Calculated properties

At the r2SCAN+rVV10 level, Y$_2$NiAg (space group Amm2) (sheared by +2.25% between the [001] and [100] axes) shows a density of states within about 0.2 eV of the Fermi level of 0.628 states/eV per atom, a mean Fermi velocity of 4.145 10⁵ m/s, an energy relative to the unstrained cell of 0.932 meV/atom and a shear stress of 0.596 GPa.

At the hybrid DFT (HSE06) level, K$_2$Ag$_2$TiS$_4$ (space group C222) shows a calculated smallest direct gap of 2.989 eV and a hole mass (harmonic mean over directions) of 0.757 m_e.